Calculated properties

1. copper manganite in Imma, no. 74: r²SCAN E_f -1.7 eV/atom
2. Sc2OsIr in Fm-3m: r²SCAN E_f -0.8 eV/atom